AlSiTe3 (P-31m), holes by r2SCAN + SOC (remark: The undoped crystal's own electrons and holes change the coefficient by 10 μV/K or more up to 10¹⁸ per cm³ at 900 K, and the second set's often at heavier doping and lower temperature too. Those values hang on the gap, and on giving electrons and holes the same relaxation time. r2SCAN usually makes a gap too narrow. HSE06 gives these bands a gap of 1.47 eV) → thermopower at 900 K for a doping level of 1e+18 cm⁻³ 709 μV K⁻¹, thermopower at 900 K for a doping level of 1e+19 cm⁻³ 536 μV K⁻¹, thermopower at 900 K for a doping level of 1e+20 cm⁻³ 344 μV K⁻¹, thermopower at 900 K for a doping level of 1e+21 cm⁻³ 175 μV K⁻¹
BaCaTaN3 (Cmcm), electrons by r2SCAN + SOC → thermopower at 900 K for a doping level of 1e+18 cm⁻³ -649 μV K⁻¹, thermopower at 900 K for a doping level of 1e+19 cm⁻³ -452 μV K⁻¹, thermopower at 900 K for a doping level of 1e+20 cm⁻³ -260 μV K⁻¹, thermopower at 900 K for a doping level of 1e+21 cm⁻³ -110 μV K⁻¹
Ba2CaB6O12 (#167), n-type carriers by r2SCAN + SOC → thermopower at 900 K for a doping level of 1e+18 cm⁻³ -564 μV K⁻¹, thermopower at 900 K for a doping level of 1e+19 cm⁻³ -367 μV K⁻¹, thermopower at 900 K for a doping level of 1e+20 cm⁻³ -179 μV K⁻¹
Ag2HgSnTe3S (#8), hole carriers by r2SCAN + SOC (remark: The undoped crystal's own electrons and holes change the coefficient by 10 μV/K or more up to 10¹⁸ per cm³ at 300 K, up to 10¹⁹ at 600 K and up to 10²⁰ at 900 K, and the second set's often at heavier doping and lower temperature too. Those values, of which some even have their sign reversed, hang on the gap, and on giving electrons and holes the same relaxation time. r2SCAN usually makes a gap too narrow. HSE06 gives these bands a gap of 0.43 eV) → thermopower at 900 K for a doping level of 1e+18 cm⁻³ -95 μV K⁻¹, thermopower at 900 K for a doping level of 1e+19 cm⁻³ -29 μV K⁻¹, thermopower at 900 K for a doping level of 1e+20 cm⁻³ 236 μV K⁻¹, thermopower at 900 K for a doping level of 1e+21 cm⁻³ 133 μV K⁻¹
ScPSe4 (#2), n-type carriers by HSE06 + SOC → thermopower at 900 K for a doping level of 1e+18 cm⁻³ -648 μV K⁻¹, thermopower at 900 K for a doping level of 1e+19 cm⁻³ -450 μV K⁻¹, thermopower at 900 K for a doping level of 1e+20 cm⁻³ -254 μV K⁻¹, thermopower at 900 K for a doping level of 1e+21 cm⁻³ -84 μV K⁻¹
Ag2PbGeS4 (#40), n-type carriers by r2SCAN + SOC (remark: The undoped crystal's own electrons and holes change the coefficient by 10 μV/K or more up to 10¹⁸ per cm³ at 900 K, and the second set's often at heavier doping and lower temperature too. Those values hang on the gap, and on giving electrons and holes the same relaxation time. r2SCAN usually makes a gap too narrow. HSE06 gives these bands a gap of 1.84 eV) → thermopower at 900 K for a doping level of 1e+18 cm⁻³ -697 μV K⁻¹, thermopower at 900 K for a doping level of 1e+19 cm⁻³ -509 μV K⁻¹, thermopower at 900 K for a doping level of 1e+20 cm⁻³ -312 μV K⁻¹, thermopower at 900 K for a doping level of 1e+21 cm⁻³ -124 μV K⁻¹
LuWO4Cl (P-1), holes by r2SCAN + SOC → thermopower at 900 K for a doping level of 1e+18 cm⁻³ 772 μV K⁻¹, thermopower at 900 K for a doping level of 1e+19 cm⁻³ 573 μV K⁻¹, thermopower at 900 K for a doping level of 1e+20 cm⁻³ 375 μV K⁻¹, thermopower at 900 K for a doping level of 1e+21 cm⁻³ 172 μV K⁻¹
1:2 ordered perovskite Ba3MgNb2O9, hole carriers by HSE06 + SOC → thermopower at 900 K for a doping level of 1e+18 cm⁻³ 837 μV K⁻¹, thermopower at 900 K for a doping level of 1e+19 cm⁻³ 639 μV K⁻¹, thermopower at 900 K for a doping level of 1e+20 cm⁻³ 441 μV K⁻¹, thermopower at 900 K for a doping level of 1e+21 cm⁻³ 242 μV K⁻¹